Computed values

1. Co5Pt6Ni in Immm, neutral Pt vacancy defect (next to 6 Co, 2 Ni and 4 Pt), periodic cell with 36 atoms: r²SCAN density of electronic states g(E) within roughly 0.4 eV on either side of the Fermi level 0.835 states/eV per atom, electron spin polarization in an energy window around EF -60.31 %, net μ_spin per cell 40.92 Bohr magnetons, maximum atom-resolved spin moment 2.259 Bohr magnetons
2. Zr10Ta2AsN11 in P1: optB86b-vdW density of electronic states g(E) within roughly 0.4 eV on either side of the Fermi level 0.343 states/eV per atom
3. ordered NbSe1.75S0.25 in P3m1: r2SCAN+rVV10 density of electronic states g(E) within roughly 0.4 eV on either side of the Fermi level 0.536 states/eV per atom, E_mix (ref. NbSe2 and NbS2, both P-3m1) 0.487 meV per atom
4. TaNbNi in Fmmm: vdW-DF2 density of electronic states g(E) within roughly 0.4 eV on either side of the Fermi level 1.027 states/eV per atom
5. zeta′-Au5Sn: HISS density of electronic states g(E) within roughly 0.4 eV on either side of the Fermi level 0.222 states/eV per atom
6. MoSi2C3 in P63mc: LDA density of electronic states g(E) within roughly 0.4 eV on either side of the Fermi level 0.312 states/eV per atom
7. Fe2GaSi in P4/mmm: BEEF-vdW density of electronic states g(E) within roughly 0.4 eV on either side of the Fermi level 0.858 states/eV per atom, maximum atom-resolved spin moment 0.001 Bohr magnetons
8. Ir3Co in Pmmm, neutral Ir vacancy (next to 2 Co and 10 Ir), 32-atom cell: r2SCAN+rVV10 density of electronic states g(E) within roughly 0.4 eV on either side of the Fermi level 0.994 states/eV per atom, electron spin polarization in an energy window around EF -13.40 %, net μ_spin per cell 17.11 Bohr magnetons, maximum atom-resolved spin moment 1.992 Bohr magnetons